At the r²SCAN shifted to the HSE06 gap level, TcBa2F8 (space group C2/m) shows a long-wavelength limit of the optical refractive index n_∞ of 1.52, an ion-clamped dielectric constant of 2.31, a 589 nm refractive index of 1.53, an optical anisotropy Δn in the long-wavelength limit of 0.041, a double refraction for 589 nm light of 0.043 and an Abbe no. of 65.
According to r²SCAN+rVV10 shifted to the HSE06 gap, Pu3SeBr7 (space group P3m1) has a long-wavelength limit of the optical refractive index n_∞ of 1.92, an ion-clamped dielectric constant of 3.70, a 589 nm refractive index of 1.99, an optical anisotropy Δn in the long-wavelength limit of 0.142, a double refraction for 589 nm light of 0.183 and an Abbe no. of 16.
According to r²SCAN shifted to the HSE06 gap, InPdThLi (space group F-43m) has a long-wavelength limit of the optical refractive index n_∞ of 5.58, an ion-clamped dielectric constant of 31.2, a 589 nm refractive index of 3.39, an optical absorption edge at 1 μm⁻¹ (direct transitions only) of 0.53 eV, a calculated absorption onset relative to the band gap of 0.06 eV and an optical absorption edge at 10 μm⁻¹ (direct transitions only) of 0.89 eV.
According to r²SCAN+U shifted to the HSE06 gap, FeZn2SbO6 (space group P2_1/m) has a long-wavelength limit of the optical refractive index n_∞ of 2.11, an ion-clamped dielectric constant of 4.46, a 589 nm refractive index of 2.18, an optical anisotropy Δn in the long-wavelength limit of 0.026, a double refraction for 589 nm light of 0.036 and an Abbe no. of 20.
According to r²SCAN+U shifted to the HSE06 gap, NiLi2Na2F6 (space group P-31m) has a long-wavelength limit of the optical refractive index n_∞ of 1.40, an ion-clamped dielectric constant of 1.97, a 589 nm refractive index of 1.41, an optical anisotropy Δn in the long-wavelength limit of 0.004, a double refraction for 589 nm light of 0.004 and an Abbe no. of 91.
At the r²SCAN+rVV10 shifted to the HSE06 gap level, AlInP2Se8 (space group P222) shows a long-wavelength limit of the optical refractive index n_∞ of 2.34, an ion-clamped dielectric constant of 5.49, a 589 nm refractive index of 2.50, an optical anisotropy Δn in the long-wavelength limit of 0.140, a double refraction for 589 nm light of 0.123 and an optical absorption edge at 1 μm⁻¹ (direct transitions only) of 2.92 eV.
According to r²SCAN+U shifted to the HSE06 gap, Fe2Te3O9 (space group Pnma) has a long-wavelength limit of the optical refractive index n_∞ of 2.12, an ion-clamped dielectric constant of 4.48, a 589 nm refractive index of 2.20, an optical anisotropy Δn in the long-wavelength limit of 0.079, a double refraction for 589 nm light of 0.081 and an Abbe no. of 16.
At the r²SCAN shifted to the HSE06 gap level, TaPa3K4N8 (space group R-3m) shows a long-wavelength limit of the optical refractive index n_∞ of 2.44, an ion-clamped dielectric constant of 5.93, a 589 nm refractive index of 2.59, an optical anisotropy Δn in the long-wavelength limit of 0.444, a double refraction for 589 nm light of 0.551 and an Abbe no. of 11.
According to r²SCAN+rVV10 shifted to the HSE06 gap, AgRuH2Cl8 (space group P-1) has a long-wavelength limit of the optical refractive index n_∞ of 2.67, an ion-clamped dielectric constant of 7.16, a 589 nm refractive index of 2.33, an optical anisotropy Δn in the long-wavelength limit of 0.939, a double refraction for 589 nm light of 0.743 and an optical absorption edge at 1 μm⁻¹ (direct transitions only) of 1.03 eV.
According to r²SCAN+U shifted to the HSE06 gap, fresnoite-type V3Rb2O8 has a long-wavelength limit of the optical refractive index n_∞ of 1.87, an ion-clamped dielectric constant of 3.50, a 589 nm refractive index of 1.94, an optical anisotropy Δn in the long-wavelength limit of 0.025, a double refraction for 589 nm light of 0.015 and an Abbe no. of 14.
According to r²SCAN+rVV10 shifted to the HSE06 gap, AgO2F (space group P2_1) has a long-wavelength limit of the optical refractive index n_∞ of 2.40, an ion-clamped dielectric constant of 5.76, a 589 nm refractive index of 3.30, an optical anisotropy Δn in the long-wavelength limit of 0.737, a double refraction for 589 nm light of 1.496 and an optical absorption edge at 1 μm⁻¹ (direct transitions only) of 1.87 eV.
At the r²SCAN+U+rVV10 shifted to the HSE06 gap level, CoNaBr3 (space group Ama2) shows a long-wavelength limit of the optical refractive index n_∞ of 1.73, an ion-clamped dielectric constant of 3.00, a 589 nm refractive index of 1.77, an optical anisotropy Δn in the long-wavelength limit of 0.037, a double refraction for 589 nm light of 0.043 and an Abbe no. of 28.
According to r²SCAN+U shifted to the HSE06 gap, CoBaO3 (space group Cmcm) has a long-wavelength limit of the optical refractive index n_∞ of 2.19, an ion-clamped dielectric constant of 4.79, a 589 nm refractive index of 2.36, an optical anisotropy Δn in the long-wavelength limit of 0.204, a double refraction for 589 nm light of 0.281 and an optical absorption edge at 1 μm⁻¹ (direct transitions only) of 2.85 eV.
At the r²SCAN+rVV10 shifted to the HSE06 gap level, HfRb2Br2F4 (space group I4/mmm) shows a long-wavelength limit of the optical refractive index n_∞ of 1.58, an ion-clamped dielectric constant of 2.48, a 589 nm refractive index of 1.59, an optical anisotropy Δn in the long-wavelength limit of 0.097, a double refraction for 589 nm light of 0.108 and an Abbe no. of 45.
At the r²SCAN+rVV10 shifted to the HSE06 gap level, MgSnSb2 (space group I-42d) shows a long-wavelength limit of the optical refractive index n_∞ of 3.42, an ion-clamped dielectric constant of 11.7, a 589 nm refractive index of 3.66, an optical anisotropy Δn in the long-wavelength limit of 0.049, a double refraction for 589 nm light of 0.300 and an optical absorption edge at 1 μm⁻¹ (direct transitions only) of 1.14 eV.
At the r²SCAN+rVV10 shifted to the HSE06 gap level, ZnSb2Te (space group R3m) shows a long-wavelength limit of the optical refractive index n_∞ of 3.96, an ion-clamped dielectric constant of 15.7, a 589 nm refractive index of 4.48, an optical anisotropy Δn in the long-wavelength limit of 0.174, a double refraction for 589 nm light of 0.280 and an optical absorption edge at 1 μm⁻¹ (direct transitions only) of 0.49 eV.